First-principles data

| Crystal | Symmetry | System | Functional | n(ω→0) from DMFT |
|---|---|---|---|---|
| iron vanadate (FeVO₄) | Cmcm, orthorhombic | - | PBEsol+DMFT at 600 K with no U on the anions, paramagnetic, at long wavelengths | 2.28 |
| Ni5O4(O2) | R-3m | double counting: following, bands: r2scan, kelvin: 600, wavelength: 633 | r2SCAN+DMFT at 600 K with no U on the anions, paramagnetic, at long wavelengths | 2.04 |
| O₆V₂W | P321, trigonal | double counting: following, bands: r2scan, kelvin: 600, wavelength: 633 | r2SCAN+DMFT at 600 K with no U on the anions, paramagnetic, at long wavelengths | 3.14 |
| inverse trirutile Cr₂O₆W | - | double counting: following, bands: r2scan, kelvin: 600, wavelength: 633 | r2SCAN+DMFT at 600 K with no U on the anions, paramagnetic, at long wavelengths | 2.60 |
| FeO₄Pr | P2₁/c, monoclinic | double counting: following, bands: pbesol, kelvin: 600, wavelength: 633 | PBEsol+DMFT at 600 K with no U on the anions, paramagnetic, at long wavelengths | 3.40 |
| CoIr2SeS3 | R-3m | double counting: following, bands: r2scan, kelvin: 600, wavelength: 633 | r2SCAN+DMFT at 600 K with no U on the anions, paramagnetic, at long wavelengths | 3.63 |
| Mn2PtO6 | Pbcn | double counting: following, bands: pbesol, kelvin: 600, wavelength: 633 | PBEsol+DMFT at 600 K with no U on the anions, paramagnetic, at long wavelengths | 3.29 |
| Ca₂MoNbO₆ | P2₁/c, monoclinic | double counting: following, bands: r2scan, kelvin: 600, wavelength: 633 | r2SCAN+DMFT at 600 K with no U on the anions, paramagnetic, at long wavelengths | 2.46 |